Simulation summary

1. LaBiCu2O2S2 [P4mm], Pb on Bi's site, in the growth that favours it most: r²SCAN with HSE06 band edges E_form at the VBM (q = 0) 1.13 eV, E_form at the VBM (q = -1) 1.15 eV
2. MgZn3O4 [Pmn2_1], point defect Al_Mg, in the growth that favours it most: r²SCAN with HSE06 band edges E_form at the VBM (q = +1) -2.71 eV, E_form at the VBM (q = 0) 0.44 eV